DFT results

LAK + Landauer transport run on Ta at the Σ3 (111)[1-10] symmetric tilt grain boundary in bcc W, substituting for W, 1.44 solute atoms per nm² (remark: the same calculation in r2SCAN missed its lab check on pure metals' clean boundaries; may not be converged) finished: change in specific resistance relative to the clean grain boundary = 0.010 fΩ m², areal resistance = 1.69 fΩ m², mean probability of electron backscattering at the interface = 55.4 %, G/A (Landauer) = 0.3287 ×10¹⁵ S/m²
PBEsol with spin–orbit coupling + Landauer transport run on magnesium at a Σ5 (001) twist grain boundary in face-centered cubic iridium, substitutional (Ir replaced), solute loading 1.35 atoms per nm² (remark: the same calculation in r2SCAN missed its lab check on pure metals' clean boundaries; may not be converged) finished: change in specific resistance relative to the clean grain boundary = 0.084 fΩ m², areal resistance = 0.696 fΩ m², mean probability of electron backscattering at the interface = 57.2 %, G/A (Landauer) = 0.8224 ×10¹⁵ S/m²